Calculated properties

## MoNiAg2Al6 (Amm2)
HISS results
DOS near E$_{F}$ (about ±0.2 eV): 0.171 states/eV per atom

## ScSb (P6$_{3}$/mmc, no. 194), started as NiAs type
HISS results
DOS near E$_{F}$ (about ±0.2 eV): 0.113 states/eV per atom
VRH shear modulus G: 46.41 GPa
aggregate Young's modulus Y (VRH): 115.0 GPa
energy relative to the rock-salt phase: -11.33 meV per atom
Poisson's ratio (Voigt–Reuss–Hill average): 0.239
longitudinal wave velocity of the polycrystalline aggregate: 5.026 km s⁻¹

## W$_{2}$CoPt$_{2}$Si$_{4}$ (P3m1, no. 156)
sX-LDA results
DOS near E$_{F}$ (about ±0.2 eV): 0.431 states/eV per atom

## Sc5RhAg4 (P4/mmm)
PBEsol results
DOS near E$_{F}$ (about ±0.2 eV): 0.855 states/eV per atom

## Mo$_{8}$Cr (I4/mmm, no. 139), -2% biaxial strain in the (001) plane
r2SCAN results
DOS near E$_{F}$ (about ±0.2 eV): 0.581 states/eV per atom
average in-plane stress (tensile positive): -12.15 GPa

## WSnS$_{2}$Se$_{2}$ (R3m, no. 160)
rev-vdW-DF2 results
DOS near E$_{F}$ (about ±0.2 eV): 0.305 states/eV per atom

## MnTiVO$_{4}$ (Cm, no. 8), +1.6% biaxial strain in the (010) plane
PBEsol results
remark: doubtful: the average over energy may be far from the value at the Fermi level itself, and can even change the other way
DOS near E$_{F}$ (about ±0.2 eV): 0.352 states/eV per atom

## HfAgGe$_{2}$ (P4/nmm, no. 129)
PBEsol results
DOS near E$_{F}$ (about ±0.2 eV): 0.391 states/eV per atom
VRH shear modulus G: 65.86 GPa
aggregate Young's modulus Y (VRH): 168.0 GPa
elastic stiffness constant C$_{11}$: 198.5 GPa
elastic stiffness constant C$_{12}$: 107.8 GPa
elastic stiffness constant C$_{13}$: 85.94 GPa

## YTiH$_{6}$ (Fm$\bar{3}$m, no. 225)
PBEsol results
DOS near E$_{F}$ (about ±0.2 eV): 0.630 states/eV per atom
spin polarisation near the Fermi level: 88.51 %
maximum local spin moment: 0.671 μ_B

## Ir$_{7}$Al$_{3}$ (C2/m, no. 12), +2% biaxial strain in the (010) plane
MS-PBEl results
DOS near E$_{F}$ (about ±0.2 eV): 0.603 states/eV per atom

## V$_{5}$Ir (Cmmm, no. 65), +3% biaxial strain in the (100) plane
LDA results
DOS near E$_{F}$ (about ±0.2 eV): 0.878 states/eV per atom

## RuPd4PtSi3 (Amm2)
r2SCAN results
DOS near E$_{F}$ (about ±0.2 eV): 0.375 states/eV per atom
VRH shear modulus G: 64.16 GPa
aggregate Young's modulus Y (VRH): 173.3 GPa
Poisson's ratio (Voigt–Reuss–Hill average): 0.350
longitudinal wave velocity of the polycrystalline aggregate: 5.165 km s⁻¹
polycrystalline shear wave velocity: 2.479 km s⁻¹

## Lu$_{3}$In$_{5}$ (Cmmm, no. 65), on the lattice of Sc3In5
LDA results
DOS near E$_{F}$ (about ±0.2 eV): 0.481 states/eV per atom

## PtPd$_{7}$ (Cmmm, no. 65), +3% uniaxial strain along [001]
LDA results
DOS near E$_{F}$ (about ±0.2 eV): 2.149 states/eV per atom

## VCu$_{3}$ (P6$_{3}$/mmc, no. 194)
WC results
remark: not the ground state
DOS near E$_{F}$ (about ±0.2 eV): 0.893 states/eV per atom
spin polarisation near the Fermi level: 9.92 %
maximum local spin moment: 1.322 μ_B

## MoMnFeAl (F-43m)
WC results
DOS near E$_{F}$ (about ±0.2 eV): 0.411 states/eV per atom
average Fermi velocity: 2.052 10⁵ m/s